- Cs5Sc2Ga3S10 (C2/c): hybrid DFT (HSE06) calculated electronic band gap 3.99 eV